Simulation summary

| Formula | Symmetry | Method | Atomic volume [A^3/atom] |
|---|---|---|---|
| Ba$_{2}$AgAuBi$_{2}$ | P$\bar{6}$m2, No. 187 | r2SCAN+rVV10 | 32.5 |